First-principles data

Within DFT-PBEsol, PtNiSi₂ (010) (Pmc2₁, orthorhombic) (17.3 Å film) is found to have a near-Fermi-level density of states (DOS, window half-width ≈ 0.2 eV) of 0.426 states/eV per atom.